DFT results

Mn8Cr (#139) was studied in GAM (remark: doubtful: a missing or small moment may come from starting with too little spin, or none), where its enthalpy of formation equals 0.59 eV/atom.
AuIn (P21/m) was studied in DFT-PBEsol (remark: doubtful: it relaxed to a cell whose proportions differ from the given one's by over 8%), where its enthalpy of formation equals -0.22 eV/atom. In experiments on AuIn (phase not stated), the formation enthalpy is -10.8 kcal/mol (298.15 K).
Within WC, Co2YAs2 (#139) is found to have an enthalpy of formation of -0.76 eV/atom.
Y4AsC2Se (P2/m) was studied in DFT-r2SCAN, where its enthalpy of formation equals -1.19 eV/atom.